Simulation summary

With PBEsol on HSE06 geometries, we obtain for C on B's site next to a vacancy of B in BN (F-43m) (charge 0, spin 1, about Cs symmetry, nucleus: B with 4 N at 1.52 to 1.59 Å, 1.52 Å from the atom with the most spin, mean of 2 alike) an isotropic hyperfine parameter a for ¹¹B of -5.08 MHz, an A_dip(¹¹B) (A∥ = A_iso + 2A_dip) of 1.27 MHz, a boron-11 quadrupole coupling constant (QCC) of -0.50 MHz and a Voronoi spin population of the atom of 0.003 electrons.